Within dielectric-dependent r2SCAN hybrid on r2SCAN geometries, S on Ge's site at the perfect screw dislocation in Ge [Fd-3m] (Burgers vector 1/2⟨110⟩, line along ⟨110⟩, core structure: glide set, reconstructed with a double period, one defect per 16.1 Å of line) (remark: the same calculation in r2SCAN missed its lab check in Si; the clean core has a lower form, which was corrected for; an electronic state is unsure) is found to have a binding energy to the dislocation, positive if they attract, Fermi level 48% of the way up the gap, charge 0 at the core and +1 in the bulk of 1.57 eV.
the reaction of HF with Si(NH₂)₃–NHBH₂ (model compound for SiBN) that cleaves the Si–N linkage in aqueous solution (3 extra explicit H2O, [etchant] = 1 M, associative pathway) was studied in PBE0-D3(BJ)/SMD//B3LYP-D4 (remark: this method missed its lab check; the change with temperature is unreliable; probably overstates the barrier, as another protonated group would leave first; ωB97M-V's Si-N barriers are far below those from measured etch rates), where its log10 of the reaction rate per bond in 1/s from the Eyring equation at 80 °C with 1 M etchant equals -0.6.
Within RPBE, an isolated Pt adatom on strained Cu(110) (in-plane ε_xx = ε_yy = −3%) (remark: not checked against measurements; the adatom is metastable, as it's lower once it enters or rearranges the surface) is found to have a hopping diffusion barrier E_hop along the lowest-barrier direction of 0.439 eV, a second-lowest directional hopping barrier for surface diffusion of 1.692 eV and an exchange-mechanism migration barrier of the adatom at the surface of 0.158 eV.
W(CO)₆ adsorbed on amine-functionalized monoclinic HfO₂(001) with bridging NH₂ and bridging OH at 3.8 and 3.8 per nm², respectively (associative (non-dissociative) adsorption at 0.95 nm⁻²) was studied in ωB97M-V//r2SCAN+rVV10 (remark: not checked against measurements; the surface is metastable, as it has a lower form; at best metastable, as a reacted form is lower in r2SCAN+rVV10), where its E_slab+ads − E_slab − E_ads,free equals -0.72 eV.
An ordered monolayer of the phosphonic acid C6H2F5O3P (R-PO(OH)2 → RPO3H* + H*, R = pentafluorophenyl, H* on a surface anion) on pristine (101̄0) face of GaN (Γ = 4.06 molecules nm⁻², 2/cell) was studied in BEEF-vdW on rev-vdW-DF2 geometries (remark: not checked against measurements; protons moved, so the layer isn't quite the equation's product), where its energy change per molecule on reaction of the gas with the uncoated surface (negative if energy is released) equals -4.07 eV.
Si(OH)₃–OSiH₃ + H₃O⁺(aq) (Si–O acid hydrolysis, SiO₂ cluster model) (6 extra explicit H2O, [etchant] = 1 M, associative pathway) was studied in PBE0-D3(BJ)/SMD//B3LYP-D4 (remark: this method missed its lab check; probably too high, as the hydronium must stay beside the bond), where its Gibbs free energy of association of the separated reactants into the reactant complex at 25 °C equals 13.8 kJ mol⁻¹, its Gibbs free energy of the first transition state (Si-O bond formation) relative to the separated reactants at 25 °C equals 63.4 kJ mol⁻¹, its Gibbs energy of the addition intermediate at 25 °C measured from the isolated reactants equals 58.6 kJ mol⁻¹, its G(TS2) − ΣG(isolated reactants) for Si–O bond breaking with 2 H transfers at 25 °C equals 73.0 kJ mol⁻¹ and its ΔG(separated reactants → product complex) at 25 °C equals 30.1 kJ mol⁻¹.
rock salt GaN with Ca on 8.33% of the cation sites and Nb on 4.17% of the cation sites (stress-free, one quasi-random Ga42Ca4Nb2N48 cell) was studied in r2SCAN+rVV10, where its ECN of N equals 5.6 and its average first-shell bond length of N equals 2.118 angstrom.
Within DFT-PBEsol, randomly distributed B interstitials in ruthenium aluminide (RuAl) [Pm3̄m, #221] (11.8 defects per 100 lattice sites) is found to have a typical B–B nearest-neighbor distance of 3.64 angstrom, a typical shortest B–Al distance for each B atom of 2.01 angstrom, a typical shortest B–Ru distance for each B atom of 2.04 angstrom, a typical Al–Al nearest-neighbor distance of 2.69 angstrom, a typical shortest Al–Ru distance for each Al atom of 2.53 angstrom and a typical Ru–Ru nearest-neighbor distance of 2.91 angstrom.
Within PBEsol on HSE06 geometries, the phosphorus-nitrogen pair (P(Si)–N(O)) in zircon (ZrSiO₄) (charge +1, spin 1/2, about Cs symmetry, nucleus: O with 1 Si at 1.63 Å and 2 Zr at 2.12 to 2.32 Å, 2.82 Å from the atom with the most spin, mean of 2 alike) (remark: the sign means little, as η is near 1) is found to have an electric quadrupole interaction constant eQV_zz/h of O-17 of -2.39 MHz.
the aqueous cleavage of the Si-O bond of Si(CH3)2-O in the ring Si(CH3)2O(SiH2O) (a cluster model of a low-k organosilicate) by HF2⁻ (3 further explicit waters, etchant at 1 mol/L, associative path) was studied in ωB97M-V/C-PCM//B3LYP-D4 (remark: this method missed its lab check), where its Gibbs free energy of association of the separated reactants into the reactant complex at 25 °C equals 34.1 kJ mol⁻¹, its Gibbs free energy of the first transition state (Si-F bond formation and H transfer) relative to the separated reactants at 25 °C equals 36.1 kJ mol⁻¹, its Gibbs energy of the addition intermediate at 25 °C measured from the isolated reactants equals 12.3 kJ mol⁻¹ and its ΔG(separated reactants → product complex) at 25 °C equals -75.0 kJ mol⁻¹.
gaseous HfCl4(NCMe) (name: (acetonitrile)tetrachlorohafnium) was studied in PBE0-D3(BJ)//ωB97X-D3(BJ) (remark: not checked against measurements), where its VDE of the rearranged anion equals 3.62 eV.
an isolated Cu adatom at the B-type step (triangular microfacet) on Os(0001) was studied in r2SCAN+rVV10, where its ΔE(terrace → step foot) equals -0.508 eV.
I on As's site in Ga7AlAs8 [F-43m] (an ordered alloy, on the 16e site with 1 Al + 3 Ga neighbours at a mean 2.45 Å, in the growth that favours it most, with chemical potentials relative to the elements of -1.06 eV for I and -0.9 eV for As) was studied in r2SCAN with HSE06 band edges (remark: not checked against measurements), where its defect formation energy ΔH_D,q (q = +2, E_F = E_V) equals 0.57 eV, its defect formation energy ΔH_D,q (q = 0, E_F = E_V) equals 3.24 eV and its defect formation enthalpy with the Fermi energy at midgap equals 2.05 eV.
polar orthorhombic (Pca21) Hf0.5Zr0.5O2 with Sr on 3.12% of the cation sites and compensating vacancies on 1.56% of the O sites (clamped to the polar phase's (001) plane at +2% biaxial strain, in its own lowest orientation, one quasi-random Zr16Hf15SrO63 cell) was studied in r2SCAN+rVV10, where its ECN of O equals 3.3 and its average first-shell bond length of O equals 2.144 angstrom.
Within DFT (r2SCAN), the Mn-O pair (Mn on Cu's site and interstitial O) in CuAl2 [I4/mcm] (θ phase structure, 96-site supercell, 5.69 Å apart, sharing no host neighbours, O beside 4 Al) (remark: the functionals find different magnetic states) is found to have a Mn magnetic moment of 2.79 Bohr magnetons and an O magnetic moment of 0.00 Bohr magnetons.
Within PBEsol on HSE06 geometries, arsenic at the gallium position (As(Ga)) in 3C-gallium(III) phosphide (charge -1, spin 1/2, about C3v symmetry, nucleus: Ga with 4 P at 2.35 to 2.36 Å, 6.97 Å from the atom with the most spin, mean of 3 alike) (remark: a mean over unlike nuclei or directions) is found to have a Voronoi spin population of the atom of 0.007 electrons.
a Ga dangling bond (backed by three N) near the interface of Si3N4 on the polar faces of Al0.25Ga0.75N (0.6 Å into the Al0.25Ga0.75N from interface 1, the metal face, (0001), of Al0.25Ga0.75N against Si3N4, total charge 0, reaction: Ga• + HF → Ga-F + H) was studied in DFT (r2SCAN) (remark: one path at one site in one model; a carrier stays in the bands, so the reacting atoms have another charge; not checked against measurements), where its ΔE of reaction, isolated reactants to isolated products equals -0.34 eV.
One impact of a neutral 50 eV Ar atom on free sheet of graphene (incident along the normal, on a line that passes 1.10 Å from C at the top and 1.11 Å from C at the top, slab at 0 K) was studied in DFT (r2SCAN) (remark: not checked against measurements; a longer run might end differently; one trajectory, not a mean), where its residual energy change ΔE (relaxed slab and departed species at rest minus unperturbed slab and free projectile) equals 8.44 eV.
Within rev-vdW-DF2, the reaction Pt(CH2CHCH2)2* → Pt(CH2CHCH2)(CH2CHCH)* + H* on Si-terminated PtSi(011) (axes b < a < c) precovered with 3.8 CH3 per nm² (1.58 nm² cell) (remark: this method missed its lab check on clean surfaces' barriers; the layer rearranges into a higher form than its reference, and a lower one may exist; the barrier may be too high, as the path starts above the reactants' lowest state; the barrier may be too low, as DFT didn't follow the whole path) is found to have an E_a from the adsorbed reactant of 1.38 eV.
Strontium at the aluminum position (Sr(Al)) in w-aluminum nitride (M_tot = 3 μ_B at q = +2, M_tot = 2 μ_B at q = +1, metastable state at q = +1) was studied in DD-r2SCAN (remark: the spin is unsure; such values missed their lab check), where its photon energy of vertical emission on electron capture at charge +2, if radiative equals 5.03 eV and its Franck-Condon photoionization energy for hole release from charge +2 equals 1.62 eV.
InSb (F-43m) with Be replacing 1.56% of the In atoms (2.3×10²⁰ cm⁻³) (neutral dopants in a periodic supercell, lattice constants fixed at the undoped r2SCAN+rVV10 values, without SOC) was studied in LAK on r2SCAN geometries (remark: the same calculation in HSE06 missed its lab check), where its calculated bandgap shift upon doping, measured between the host-like band edges equals 0.006 eV.
Within optB88-vdW//rev-vdW-DF2, the reaction TiI* → Ti* + I* on Al-terminated γ-TiAl(110) precovered with 17.5 Al per nm² (supercell area of 1.37 nm²) (remark: the same calculation in rev-vdW-DF2 missed its lab check on clean surfaces' barriers) is found to have an E_a from the adsorbed reactant of 0.93 eV, an activation energy of the reverse reaction from the separately adsorbed products of 0.27 eV and a ΔΔE_TS (covered − clean, each vs. gas phase) of 0.18 eV.
Within DFT (r2SCAN), a C dangling bond with three Si back bonds near the interface of SiO₂ on 4H-SiC{0001} polar faces (0.8 Å into the 4H-SiC from interface 2, the C face, (000-1), of 4H-SiC against SiO2, total charge -1, reaction: C-H → bare C + H in a nearby bond) (remark: one path at one site in one model; the bonds that change differ from those named; the same calculation in HSE06 missed its lab check) is found to have an energy of the initial state relative to the neutral passivated site alone and an electron at the conduction edge of 4H-SiC of 0.13 eV, an energy of the transition state relative to the neutral passivated site alone and an electron at the conduction edge of 4H-SiC of 2.96 eV and an energy of the final state relative to the neutral passivated site alone and an electron at the conduction edge of 4H-SiC of 0.87 eV.
An O atom (bonded to 4 Zn at 1.96 to 2.01 Å) in a-Ga-Zn-O (cation ratio Ga:Zn = 1:5) (quenched structure 6, no defects) was studied in r2SCAN with semicore states (remark: such values missed their lab check; a learned potential made the glass), where its ¹⁷O QCC (C_Q) equals 2.00 MHz.